First-principles data

We ran TASK on zinc-blende GaAs (F-43m) and found that its calculated excess of the least direct gap over the band gap in TASK is 0.00 eV.
We ran r2SCAN on the (201) surface of L10 CoNi (P4/mmm) and found that its work function is 4.65 eV.
We ran PBEsol on Au₄Hf (I4/m, No. 87) and found that its energy of formation is -0.45 eV/atom.
We ran Meep, on r2SCAN on trigonal Ti₂C (R3̄m, No. 166) and found that its wire-grid extinction ratio at 365 nm is 28.5 dB and its wire-grid transmittance at 365 nm is 65 %.
We ran r2SCAN on CsMgH3 (P63/mmc) (temperature: 300) and found that its share of the heat-carrying phonons' scattering that is by four-phonon collisions at 300 K by the Boltzmann equation in r2SCAN is 19.0 % and its free path beyond which half of the heat is carried at 300 K by the Boltzmann equation in r2SCAN is 36.1 nm.
We ran r2SCANh on AgCuHgZnBr6 (C2) and found that its volume is 30.1 Å³/atom.
We ran r2SCAN on Pt₂PI (P4̄m2, No. 115) and found that its bulk modulus is 97 GPa.
When the PaB₁₂ (112̄4) surface (P6₃/mmc, No. 194) is calculated with r2SCAN, the surface energy is 2.49 J/m2.
We ran r2SCAN on Zn₂Be₅Cu₂Ni₅ (Pmm2, No. 25) and found that its density is 7.26 g/cm³, its energy above competing phases is 21 meV/atom, its cohesive energy is 4.11 eV/atom and its states at Fermi level is 0.32 per eV per atom.
We ran r2SCAN on Ga4N3 (C2/m) (carriers: holes, per-atom: 0.05) and found that its superconducting temperature with 0.05 holes per atom in r2SCAN is 4.8 K, its superconducting temperature by anisotropic theory with 0.05 holes per atom in r2SCAN is 4.5 K, its electron-phonon coupling λ with 0.05 holes per atom in r2SCAN is 0.60 and its logarithmic mean energy of the phonons that couple with 0.05 holes per atom in r2SCAN is 20.3 meV.
When SnPt₂Zn₂O₈ (Pnnm, No. 58) is calculated with HSE06, the calculated band gap is 3.42 eV.
When DyNaF₄ (P3, No. 143) is calculated with r2SCAN, the energy of formation is -4.05 eV/atom.
When NiGeO₃ (C2/c, No. 15) is calculated with HSE06, the free path beyond which half of the heat is carried at 300 K by the Boltzmann equation in HSE06 is 74.3 nm and the share of the heat-carrying phonons' scattering that is by four-phonon collisions at 300 K by the Boltzmann equation in HSE06 is 4.1 %.
When TaSe (R3̄m, No. 166) is calculated with rev-vdW-DF2, the net moment is 0.00 μB/atom.
We ran HSE06 on Pb4ZrTi3O12 (I4mm) and found that its net moment is 0.00 μB/atom.
We ran r2SCAN on HfOBr₂ (Immm, No. 71) and found that its density is 5.71 g/cm³, its energy above competing phases is 160 meV/atom and its cohesive energy is 5.23 eV/atom.